{"formula": "tetragonal KLiCdS2", "sg": "I-4m2", "xc": "r2SCAN", "mass density [g cm⁻³]": 3.16, "energy relative to the most stable decomposition products [meV atom⁻¹]": 16}
{"formula": "cubic K3HTe", "sg": "Pm-3m", "xc": "vdW-DF3-opt2", "mass density [g cm⁻³]": 2.78, "energy relative to the most stable decomposition products [meV atom⁻¹]": -31}
{"formula": "triclinic CsSi4(SeH)3Se7", "sg": "P-1", "xc": "r2SCAN+rVV10", "mass density [g cm⁻³]": 3.67, "energy relative to the most stable decomposition products [meV atom⁻¹]": 15, "cohesive energy (E_coh) [eV atom⁻¹]": 3.50}
{"formula": "monoclinic LiLu(CN2)2", "sg": "C2/m", "xc": "r2SCAN", "mass density [g cm⁻³]": 4.41, "energy relative to the most stable decomposition products [meV atom⁻¹]": 5}